Simulation summary

* ionizing collision of an electron with a free HCOOH molecule producing HOCO + H⁺ + 2e, parent molecule: formic acid: ωB97M-V//ωB97X-D3(BJ) 0 K thermochemical threshold energy 17.70 eV